DFT results

With HSE06, we obtain for Mg3Y3Zn2Al (P-62m) an enthalpy of formation of -0.31 eV atom⁻¹.

Calculations on In2Al4P3As3 (P3m1) (+2% biaxial strain in the (0001) plane) with r²SCAN (remark: without LO-TO splitting) yield a highest-frequency Γ mode without LO–TO splitting of 453 cm⁻¹.

Calculations on Ti5Co (P4/mmm) with revTPSS yield an electronic DOS in a window of about ±0.2 eV centered on the Fermi energy of 1.199 states/eV per atom, a degree of spin polarisation around EF of -0.48 % and a maximum spin magnetic moment on a single atom of 0.741 μB.

Calculations on InAlCl6 (C2) with PET-MAD-S 1.6+D3(BJ) (machine-learned potential) yield an enthalpy of formation of -1.65 eV atom⁻¹.